Calculated properties

We ran r2SCAN+rVV10 on hexafluorobutadiene adsorbed on amorphous SiO2 with 4.1 Si-CH3 per nm² (coverage 0.69 per nm², intact) (remark: one small patch, and a learned potential made the glass; at best metastable, as a reacted form is lower in r2SCAN+rVV10) and found that its min. nonbonded d(F···O), F in adsorbate, O in surface is 2.72 Å and its largest change in carbon-fluorine bond length on adsorption is 0.012 Å.